Computed values

| Crystal | System | Method | Remark | Lower limit of log10 of the uptake rate on hydrogen-terminated silicon (110) over that on SiO2 at 250 °C | Lower limit of log10 of the uptake rate on hydrogen-terminated silicon (110) over that on SiO2 at 350 °C | Upper limit of log10[r(Si(110)-H)/r(SiO2)] at 250 °C | Upper limit of log10[r(Si(110)-H)/r(SiO2)] at 350 °C |
|---|---|---|---|---|---|---|---|
| H-terminated Si(110), one H per uppermost Si atom, vs. non-crystalline SiO2 with 4.1 OH per nm² | initial uptake of tricarbonyl(trimethylenemethane)ruthenium with no inhibitor, precursor gas at 10 Pa | transition-state theory on r²SCAN+rVV10 (no better than guessing on published processes) | this method missed its lab check on sticking probabilities; first steps on ideal surfaces, not a film's selectivity; one patch of a glass that a learned potential made; the limits are for a further step that takes 1 s or no time; the reference surface relaxed to a lower form; the slab has a lower form; this approach missed its lab check on selectivity | -11.1 | -9.0 | -7.6 | -4.0 |